First-principles data

LAK on r2SCAN geometries predicts that an O atom (bonded to 2 Ga and 1 Zn; 2.58 Å from the defect) at an O vacancy (charge +2; the missing O was bonded to 1 Ga and 2 Zn; nearest metals Zn at 1.9 Å, Zn at 2.0 Å, Ga at 2.2 Å, Zn at 3.3 Å and Ga at 3.5 Å) in amorphous InGaZnO4 of low density (5.24 g/cm³) (remark: such values missed their lab check; a learned potential made the glass) has a C_Q (e²qQ/h) of ¹⁷O of -4.65 MHz.